crystal	space group	case	functional	remark	result
monoclinic Al$_{7}$BN$_{8}$	Cm, monoclinic	point defect Cl$_{i}$, an ordered alloy	G₀W₀@r²SCAN + r²SCAN relaxation energies	a lower state may be missing; the host's gap may be too narrow; the guest may have taken a host atom's site; not converged with the cell's size; not checked against measurements	(2+/+) thermodynamic transition level above the valence band edge 1.34 eV
Ruddlesden–Popper (RP) compound Ba$_{2}$ZrO$_{4}$	-	(001) film at 0% biaxial strain, space group I4/mmm, the ideal Ruddlesden-Popper cell's axes a ≤ b, single domain at 0 K and fixed strain	r²SCAN+rVV10 with PBEsol's Born charges and ε∞	not checked against measurements; functionals give different space groups	orientationally averaged static dielectric constant 33.6; out-of-plane static dielectric constant 19.7; ε$_{s}$ along a 40.6; static κ along the b axis 40.6; ε$_{c}$(0) 19.7
manganese at a Σ7 (321)[-111] symmetrical tilt grain boundary in face-centered cubic rhodium	-	1.23 solute atoms per nm²	RPBE	the same calculation in r2SCAN missed its lab check	minimum segregation energy over all sites, relative to the most stable bulk Rh site (negative if bound) -0.04 eV
pair of neutral Ar and Cd atoms in vacuum	-	lowest electronic state found, classical scattering by the repulsive part of the potential, Ar striking Cd at rest, by laboratory energy	scalar-relativistic r²SCAN	not checked against measurements	nuclear stopping cross section at 136 eV 223 eV Å²; nuclear stopping cross section at 407 eV 396 eV Å²; nuclear stopping cross section at 1355 eV 704 eV Å²
oxygen vacancy near the a-Al$_{2}$O$_{3}$/β-Ga$_{2}$O$_{3}$(-201) interface	-	0.7 Å into the amorphous Al2O3 from interface 2, total charge 0, reaction: the O vacancy + H2 → 2 H on its cations	RPBE	one path at one site in one model; not checked against measurements	forward reaction barrier 0.30 eV; backward barrier 1.33 eV; ΔE = E$_{final}$ − E$_{initial}$ -1.03 eV
the aqueous cleavage of the Si-N bond of Si(OSiH3)3-NHSiH3 (a cluster model of silicon oxynitride) by F⁻	-	3 further explicit waters, etchant at 1 mol/L, associative path	r²SCAN-D4/SMD//B3LYP-D4	this method missed its lab check	reactant-complex free energy at 25 °C, referenced to the free reactants 24.0 kJ mol⁻¹; ΔG‡(TS1) vs. separated reactants (Si–O formation + H transfer, 25 °C) 71.5 kJ mol⁻¹; Gibbs free energy of the first intermediate (adduct) relative to the separated reactants at 25 °C 56.3 kJ mol⁻¹; ΔG(TS2, 2 H transfers) vs. separated reactants at 25 °C 67.2 kJ mol⁻¹; G(INT2, adduct) − G(separated reactants) at 25 °C 26.2 kJ mol⁻¹; free energy of the Si–F bond-forming transition state TS3 relative to the isolated reactants at 25 °C 62.9 kJ mol⁻¹
TS of the addition channel leading to MoH(O)(SiH$_{3}$O)I$_{2}$ in the gas-phase reaction of MoO$_{2}$I$_{2}$ with SiH$_{4}$	-	singlet path	ωB97X-D3(BJ)	-	r_Si–H (breaking bond) 1.69 Å; Mayer bond index of the breaking Si···H bond 0.41; Mo-H distance (forming bond) 1.78 Å; Mayer bond index for the forming Mo-H bond 0.50; Si-O distance (forming bond) 1.97 Å; Mayer bond index for the forming Si-O bond 0.54
amorphous In-Ga-Zn-O (In:Ga:Zn = 1:4:1)	-	Ga atom (bonded to 4 O; 3.28 Å from the defect) at an O vacancy (charge 0; the missing O was bonded to 1 In and 2 Ga; nearest metals In at 1.1 Å, Ga at 1.5 Å, Ga at 3.2 Å, Ga at 3.3 Å and Ga at 3.4 Å)	HSE06 on r²SCAN geometries	such values missed their lab check; a learned potential made the glass; includes a lasting rearrangement of the glass	⁷¹Ga quadrupole coupling C_Q (eQV_zz/h) -16.2 MHz
hexagonal Ru	P6$_{3}$/mmc, hexagonal	free-standing [0001] nanowire (d = 1.22 nm), 37 atoms per repeat, 300 K, current along the wire	DFT (r2SCAN)	not checked against measurements; magnetic here, unlike the bulk, perhaps spuriously; functionals differ widely on its moments; the k-mesh may miscount a channel	ballistic conductance at E − E$_{F}$ = -0.2 eV 12.0 G₀; ballistic conductance at E − E$_{F}$ = -0.1 eV 10.6 G₀; ballistic conductance at E − E$_{F}$ = +0.1 eV 9.00 G₀; ballistic conductance at E − E$_{F}$ = +0.2 eV 10.1 G₀
the reaction Al(N(CH3)2)Cl* → AlCl* + N(CH3)2* on Al-terminated Al3Ta(110)	-	-	rev-vdW-DF2	this method missed its lab check	reaction barrier measured from the adsorbed reactant 1.13 eV
4H-SiC	P63mc	Mn on C's site, 4H polytype, quasi-cubic (k) C site, charge +2, 3 unpaired electrons, Mn relaxed off the site, like an interstitial beside a vacancy, no free-carrier scattering, 1e20 defects/cm³	PBEsol (partly with r²SCAN force constants) + T-matrix and Boltzmann transport	the same calculation in r2SCAN missed its lab check on dopants that give free carriers; the defect's scattering is probably a little low; leaves out scattering by the defect's spin or reorientation; from a small supercell, whose images affect the defect strongly	average rate of phonon scattering by defects at 2 THz from bond-stiffness changes alone 1.0 ns⁻¹; average rate of phonon scattering by defects at 3 THz from bond-stiffness changes alone 11 ns⁻¹; average rate of phonon scattering by defects at 4 THz from bond-stiffness changes alone 150 ns⁻¹; average rate of phonon scattering by defects at 6 THz from bond-stiffness changes alone 110 ns⁻¹; average rate of phonon scattering by defects at 8 THz from bond-stiffness changes alone 170 ns⁻¹; average rate of phonon scattering by defects at 12 THz from bond-stiffness changes alone 160 ns⁻¹
GaAs	F-43m	ordered alloy with C on 1 of 8 As sites, neutral Ga8As7C cell of symmetry F-43m, in tension along [111], other stresses relaxed	DFT (r2SCAN)	-	separation of the gallium–arsenic neighbours most extended by the load at 0% applied tensile strain 2.501 Å; separation of the gallium–arsenic neighbours most extended by the load at 1% applied tensile strain 2.517 Å; separation of the gallium–arsenic neighbours most extended by the load at 2.5% applied tensile strain 2.544 Å; separation of the gallium–arsenic neighbours most extended by the load at 5% applied tensile strain 2.596 Å; separation of the gallium–arsenic neighbours most extended by the load at 7.5% applied tensile strain 2.663 Å; separation of the gallium–arsenic neighbours most extended by the load at 10% applied tensile strain 2.761 Å
L12 Pt$_{3}$Lu	Pm-3m, cubic	r2SCAN structure	r²SCAN + SOC + Boltzmann transport with a constant relaxation time	the same calculation in r2SCAN missed its lab check on Hall coefficients for a constant mean free path	initial slope dρ_H/dB of the ordinary Hall resistivity at 295 K (negative if electron-like) 2.37 ×10⁻¹⁰ m³/C
cubic AlAs	-	O$_{As}$-H$_{i}$ associate, in its lowest form at each charge	hybrid DFT (HSE06)	not checked against measurements	hydrostatic strain-induced shift in formation energy for charge state q = 0 at ΔV/V = -1.5% -159 meV; hydrostatic strain-induced shift in formation energy for charge state q = 0 at ΔV/V = +1.5% 152 meV; strain-induced change in formation energy of the defect in charge state 0, most favourable orientation, (001) biaxial strain of -2% -402 meV; strain-induced change in formation energy of the defect in charge state 0, most favourable orientation, (001) biaxial strain of +2% 130 meV; strain-induced shift in formation energy for the lowest-energy defect orientation, uniaxial stress along [110], -1% strain, q = 0 -111 meV; strain-induced shift in formation energy for the lowest-energy defect orientation, uniaxial stress along [110], +1% strain, q = 0 -28 meV
indium zinc oxide (amorphous, 1 In per 5 Zn)	-	O atom (neighbours Zn at 2.04 Å (which has 5 O), Zn at 2.05 Å (4 O), In at 2.22 Å (6 O), In at 2.31 Å (5 O), In at 2.61 Å (6 O); H at 2.25 Å; 2.25 Å from the defect) at interstitial H (charge 0; as H on metal; nearest metals Zn at 1.7 Å, Zn at 2.2 Å, Zn at 2.6 Å, In at 2.6 Å and Zn at 2.6 Å)	DFT (r2SCAN)	a learned potential made the glass; this form is never the stable one in HSE06	s-orbital spin population in the atom's PAW sphere 0.004 electrons; atomic p spin population (PAW sphere) 0.080 electrons
oxygen interstitial near the heterointerface of an amorphous SiO$_{2}$ film on amorphous InGaZnO$_{4}$	-	6.2 Å into the amorphous InGaZnO4 from interface 2, bonded to 1 In + 1 O + 1 Zn at charge +2, bonded to 2 Ga + 1 In + 1 Zn at charge -2	hybrid DFT (HSE06)	one site in one model; this method missed its lab check	17O isotropic hyperfine interaction at the main spin-bearing atom, charge state +1 -50.2 MHz
amorphous ternary In-Ge-O oxide, In:Ge = 5:1 by atom count	-	-	DFT (r2SCAN)	a learned potential made the glass; not checked against measurements; sensitive to soft modes	ionic part of the static dielectric constant 11.2
fluorine incorporated in place of oxygen in an amorphous In-Ga-O network (In-to-Ga ratio of 2 to 1)	-	at an O site originally bonded to Ga at 1.84 Å, In at 2.11 Å, In at 2.20 Å	HSE06 (relaxed in HSE06)	a learned potential made the glass; not checked against measurements; one site in one model	(+/-) thermodynamic transition level below the conduction band edge -0.96 eV
gaseous NiS	-	name: nickel monosulfide	ωB97M-V without VV10//ωB97X-D3(BJ)	-	total dipole moment 4.70 D
H interstitial (H_i) near the interface, o-Hf$_{0.5}$Zr$_{0.5}$O$_{2}$(100) on a-SiO$_{2}$	-	2.7 Å into the amorphous SiO2 from interface 2, bonded to 1 O at charge +1, bonded to 1 Si + 1 Zr at charge -1	TASK	one site in one model; one charge is only metastable; its depth differs with its charge; the same calculation in HSE06 missed its lab check	ε(+1/0) − E$_{VBM}$ (orthorhombic Hf$_{0.5}$Zr$_{0.5}$O$_{2}$) 6.13 eV
gaseous Ir(Me-amd)⁺	-	doublet, cation of: (N,N'-dimethylacetamidinato)iridium	ωB97X-D3(BJ)	-	zero-point vibrational energy 3.590 eV
gas-phase reaction ScCp2(OH) → ScCp2 + OH	-	-	CCSD(T)//PBE0-D3(BJ)	not checked against measurements	BDE at 298 K 499.0 kJ mol⁻¹
LaF$_{3}$ (bulk)	P-3c1	etch reaction LaF3(s) + 2 CO(g) → LaF3(CO)2(g)	ωB97M-V//r²SCAN+rVV10	only r2SCAN+rVV10 has a lab check's verdict	overall reaction energy, normalised to the number of atoms removed 4.12 eV
gas-phase negative ion formation via e⁻ + ReOF$_{3}$ → ReOF$_{2}$⁻ + F	-	-	ωB97M-V//ωB97X-D3(BJ)	not checked against measurements; a ground state's spin is unsure	thermochemical reaction threshold ΔE(0 K) 2.36 eV